| Compound | Symmetry | Case | Theory | Remark | Result |
|---|---|---|---|---|---|
| Pt2S3 | R-3m | neutral S vacancy (site 1 of 3), 30-atom cell, S-rich | HSE06+D3(BJ) | doubtful: it includes the strain energy of another functional's geometry | E<sub>f</sub> 2.84 eV |
| Hg<sub>2</sub>MgSSe<sub>2</sub>(1 1 0) surface | Cmc2<sub>1</sub> | 12.6 Å film | HSE12 | doubtful: it includes the strain energy of another functional's geometry | surface formation energy 0.32 J/m^2 |